Computed values

ThRhAs (P-42m) by r2SCAN meta-GGA => R(589 nm) 46.57 %, index of refraction at 589 nm 3.805, k at 589 nm 2.324, index of refraction at 193 nm 1.540, k at 193 nm 2.495
Ta2TiSi2C5 (P3m1), external pressure of 15 GPa by r2SCAN+rVV10 => DOS within ~0.2 eV of EF 0.328 states/eV per atom
Nb2MnIn (P4/mmm) by MACE-MPA-0 (machine-learned potential) => single-crystal elastic constant C44 35.92 GPa, Voigt-Reuss-Hill Poisson ratio ν_VRH 0.387, polycrystalline longitudinal elastic wave velocity vl 4.542 km/s, polycrystalline transverse sound velocity 1.954 km/s, Debye temperature from elastic constants 253.3 K
Sc2PBi (P63/mmc) by DFT (PBEsol) => ΔHf -1.15 eV atom⁻¹